r2SCAN with semicore states run on amorphous indium zinc oxide with an atomic In:Zn ratio of 1:3, O atom (bonded to 1 In and 3 Zn at 1.95 to 2.12 Å) (the lower in coupling of 2 such), defect-free, quenched sample 6 (remark: such values missed their lab check; a learned potential made the glass) finished: ¹⁷O NMR quadrupolar coupling parameter C_Q = -2.62 MHz
LAK on r2SCAN geometries run on amorphous indium zinc oxide with an atomic In:Zn ratio of 5:1, O atom (bonded to 3 In and 1 Zn; 3.40 Å from the defect) at an O vacancy holding two H (charge +2; as one H on metal and a hydroxyl; the missing O was bonded to 3 In; nearest metals In at 1.9 Å, In at 2.2 Å, In at 2.7 Å, In at 3.1 Å and In at 3.3 Å) (remark: such values missed their lab check; a learned potential made the glass) finished: ¹⁷O NMR quadrupolar coupling parameter C_Q = -2.04 MHz
r2SCAN with semicore states run on amorphous In-Ga-Zn-O (In:Ga:Zn = 1:4:1), O atom (bonded to 1 In and 2 Ga at 1.81 to 2.09 Å), defect-free, quenched sample 8 (remark: such values missed their lab check; a learned potential made the glass) finished: ¹⁷O NMR quadrupolar coupling parameter C_Q = 4.59 MHz
r2SCAN with semicore states run on amorphous In-Ga oxide (In:Ga = 2:1), O atom (bonded to 2 In and 2 Ga at 1.94 to 2.38 Å), defect-free, quenched sample 6 (remark: such values missed their lab check; a learned potential made the glass) finished: ¹⁷O NMR quadrupolar coupling parameter C_Q = 3.40 MHz
LAK on r2SCAN geometries run on amorphous In-Ga-Zn-O (In:Ga:Zn = 2:1:2), O atom (bonded to 1 In, 1 Ga and 1 Zn; 3.05 Å from the defect) at interstitial H (charge -1; as a hydroxyl; nearest metals Zn at 2.4 Å, In at 2.5 Å, Zn at 2.6 Å, Zn at 3.0 Å and In at 3.0 Å) (remark: such values missed their lab check; a learned potential made the glass; it may ionize in a larger cell; metals trap two of the electrons, and in HSE06 such forms are almost never as stable as charge +1; includes a lasting rearrangement of the glass) finished: ¹⁷O NMR quadrupolar coupling parameter C_Q = 4.84 MHz
LAK on r2SCAN geometries run on amorphous gallium zinc oxide with an atomic Ga:Zn ratio of 5:1, O atom (bonded to 2 Ga and 1 Zn at 1.82 to 1.89 Å), defect-free, quenched sample 5 (remark: such values missed their lab check; a learned potential made the glass) finished: ¹⁷O NMR quadrupolar coupling parameter C_Q = 4.73 MHz
LAK on r2SCAN geometries run on amorphous In-Ga-Zn oxide (In:Ga:Zn = 1:3:6), O atom (bonded to 1 Ga and 2 Zn; 3.95 Å from the defect) at an O vacancy (charge +2; the missing O was bonded to 1 Ga and 3 Zn; nearest metals Zn at 2.2 Å, Ga at 2.3 Å, Zn at 2.5 Å, Zn at 2.6 Å and Ga at 3.1 Å) (remark: such values missed their lab check; a learned potential made the glass; includes a lasting rearrangement of the glass) finished: ¹⁷O NMR quadrupolar coupling parameter C_Q = 4.90 MHz
HSE06 on r2SCAN geometries run on amorphous indium gallium oxide with an atomic In:Ga ratio of 1:2, O atom (of a hydroxyl; neighbours Ga at 1.88 Å (which has 5 O), Ga at 1.88 Å (5 O); H at 0.977 Å; 0.98 Å from the defect) at interstitial H (charge -1; as a hydroxyl; nearest metals Ga at 2.4 Å, Ga at 2.4 Å, Ga at 2.5 Å, In at 2.6 Å and Ga at 3.1 Å) (remark: such values missed their lab check; a learned potential made the glass; metals trap two of the electrons, and in HSE06 such forms are almost never as stable as charge +1; includes a lasting rearrangement of the glass) finished: ¹⁷O NMR quadrupolar coupling parameter C_Q = 6.97 MHz, electric field gradient asymmetry parameter = 0.75
LAK on r2SCAN geometries run on amorphous indium zinc oxide with an atomic In:Zn ratio of 1:2, O atom (bonded to 1 In and 3 Zn; 2.72 Å from the defect) at an O vacancy holding one H (charge -1; as H on metal; the missing O was bonded to 3 In and 2 Zn; nearest metals In at 1.8 Å, Zn at 2.1 Å, In at 2.3 Å, In at 2.8 Å and Zn at 2.9 Å) (remark: such values missed their lab check; a learned potential made the glass; it may ionize in a larger cell; metals trap two of the electrons, and in HSE06 such forms are almost never as stable as charge +1; the sign means little, as η is near 1) finished: ¹⁷O NMR quadrupolar coupling parameter C_Q = -1.32 MHz
LAK on r2SCAN geometries run on amorphous In-Ga oxide (In:Ga = 1:5), O atom (bonded to 1 In and 2 Ga; 2.60 Å from the defect) at interstitial H (charge -1; as H on metal; nearest metals Ga at 1.6 Å, Ga at 1.7 Å, Ga at 2.7 Å, Ga at 3.1 Å and Ga at 3.1 Å) (remark: such values missed their lab check; a learned potential made the glass; usually not the lowest form at this charge) finished: ¹⁷O NMR quadrupolar coupling parameter C_Q = 5.23 MHz
r2SCAN with semicore states run on amorphous In-Ga-Zn-O (In:Ga:Zn = 3:2:1), O atom (bonded to 4 In at 2.10 to 2.64 Å), defect-free, quenched sample 8 (remark: such values missed their lab check; a learned potential made the glass) finished: ¹⁷O NMR quadrupolar coupling parameter C_Q = 3.08 MHz
r2SCAN run on amorphous In-Ga-Zn-O (In:Ga:Zn = 10:1:1), O atom (bonded to 4 In; 3.70 Å from the defect) at an O vacancy (charge +2; the missing O was bonded to 2 In and 1 Zn; nearest metals In at 2.4 Å, Zn at 2.5 Å, In at 2.6 Å, In at 3.3 Å and In at 3.6 Å) (remark: such values missed their lab check; a learned potential made the glass; the structure isn't a minimum in HSE06; includes a lasting rearrangement of the glass) finished: ¹⁷O NMR quadrupolar coupling parameter C_Q = 2.93 MHz, electric field gradient asymmetry parameter = 0.69
r2SCAN run on amorphous indium zinc oxide with an atomic In:Zn ratio of 1:5, O atom (neighbours Zn at 1.91 Å (which has 4 O), Zn at 1.92 Å (4 O), Zn at 1.95 Å (3 O), Zn at 2.01 Å (4 O); 2.63 Å from the defect) at an O vacancy holding one H (charge +1; as H on metal; the missing O was bonded to 4 Zn; nearest metals Zn at 1.9 Å, Zn at 2.0 Å, Zn at 2.0 Å, Zn at 2.6 Å and In at 3.0 Å) (remark: such values missed their lab check; a learned potential made the glass) finished: ¹⁷O NMR quadrupolar coupling parameter C_Q = 1.22 MHz, electric field gradient asymmetry parameter = 0.47
HSE06 on r2SCAN geometries run on amorphous In2O3, O atom (bonded to 3 In; 3.79 Å from the defect) at interstitial H (charge -1; as a hydroxyl; nearest metals In at 2.5 Å, In at 2.6 Å, In at 2.8 Å, In at 2.8 Å and In at 3.0 Å) (remark: such values missed their lab check; a learned potential made the glass; it may ionize in a larger cell; metals trap two of the electrons, and in HSE06 such forms are almost never as stable as charge +1; includes a lasting rearrangement of the glass) finished: ¹⁷O NMR quadrupolar coupling parameter C_Q = 3.43 MHz
LAK on r2SCAN geometries run on amorphous In-Ga-Zn-O (In:Ga:Zn = 1:3:2), O atom (bonded to 2 Ga and 1 Zn; 2.75 Å from the defect) at an O vacancy holding one H (charge -1; as H on metal; the missing O was bonded to 2 Ga and 1 Zn; nearest metals Ga at 1.5 Å, Ga at 1.7 Å, Zn at 2.3 Å, Ga at 3.2 Å and Ga at 3.3 Å) (remark: such values missed their lab check; a learned potential made the glass; metals trap two of the electrons, and in HSE06 such forms are almost never as stable as charge +1) finished: ¹⁷O NMR quadrupolar coupling parameter C_Q = -4.07 MHz
LAK on r2SCAN geometries run on amorphous gallium zinc oxide with an atomic Ga:Zn ratio of 2:1, O atom (bonded to 3 Ga at 1.86 to 1.90 Å), defect-free, quenched sample 8 (remark: such values missed their lab check; a learned potential made the glass) finished: ¹⁷O NMR quadrupolar coupling parameter C_Q = 4.96 MHz
r2SCAN with semicore states run on amorphous In-Ga-Zn-O (In:Ga:Zn = 2:3:1), O atom (bonded to 1 In and 2 Ga at 1.84 to 2.07 Å), defect-free, quenched sample 7 (remark: such values missed their lab check; a learned potential made the glass) finished: ¹⁷O NMR quadrupolar coupling parameter C_Q = 5.73 MHz
r2SCAN with semicore states run on amorphous In-Ga-Zn oxide (In:Ga:Zn = 1:1:2), O atom (bonded to 2 In and 1 Zn at 1.97 to 2.16 Å), defect-free, quenched sample 8 (remark: such values missed their lab check; a learned potential made the glass) finished: ¹⁷O NMR quadrupolar coupling parameter C_Q = 3.78 MHz
r2SCAN run on low-density amorphous InGaZnO₄ (5.24 g/cm³), O atom (bonded to 2 Ga and 1 Zn; 3.86 Å from the defect) at an O vacancy (charge 0; the missing O was bonded to 2 Ga and 1 Zn; nearest metals Ga at 1.3 Å, Ga at 1.5 Å, Zn at 3.1 Å, Ga at 3.9 Å and In at 3.9 Å) (remark: such values missed their lab check; a learned potential made the glass) finished: ¹⁷O NMR quadrupolar coupling parameter C_Q = 5.38 MHz, electric field gradient asymmetry parameter = 0.38
r2SCAN with semicore states run on amorphous In-Ga-Zn oxide (In:Ga:Zn = 5:1:3), O atom (bonded to 3 In and 1 Zn at 2.07 to 2.26 Å), defect-free, quenched sample 6 (remark: such values missed their lab check; a learned potential made the glass) finished: ¹⁷O NMR quadrupolar coupling parameter C_Q = 2.30 MHz
LAK on r2SCAN geometries run on amorphous In-Ga-Zn-O (In:Ga:Zn = 2:1:3), O atom (bonded to 2 Ga and 2 Zn at 1.90 to 2.03 Å), defect-free, quenched sample 7 (remark: such values missed their lab check; a learned potential made the glass) finished: ¹⁷O NMR quadrupolar coupling parameter C_Q = -1.08 MHz
HSE06 on r2SCAN geometries run on amorphous gallium zinc oxide with an atomic Ga:Zn ratio of 1:1, O atom (bonded to 1 Ga and 3 Zn; 3.61 Å from the defect) at an O vacancy (charge 0; the missing O was bonded to 1 Ga and 2 Zn; nearest metals Zn at 1.4 Å, Ga at 1.7 Å, Zn at 1.9 Å, Ga at 3.1 Å and Ga at 3.4 Å) (remark: such values missed their lab check; a learned potential made the glass) finished: ¹⁷O NMR quadrupolar coupling parameter C_Q = -3.42 MHz
HSE06 on r2SCAN geometries run on amorphous indium gallium oxide with an atomic In:Ga ratio of 1:1, O atom (bonded to 1 In and 2 Ga; 2.96 Å from the defect) at an O vacancy holding one H (charge +1; as H on metal; the missing O was bonded to 1 In and 2 Ga; nearest metals Ga at 1.9 Å, In at 2.2 Å, Ga at 2.4 Å, Ga at 2.9 Å and Ga at 3.5 Å) (remark: such values missed their lab check; a learned potential made the glass) finished: ¹⁷O NMR quadrupolar coupling parameter C_Q = 5.46 MHz
r2SCAN with semicore states run on amorphous Ga2O3, O atom (bonded to 3 Ga at 1.91 to 2.03 Å), defect-free, quenched sample 7 (remark: such values missed their lab check; a learned potential made the glass) finished: ¹⁷O NMR quadrupolar coupling parameter C_Q = 3.21 MHz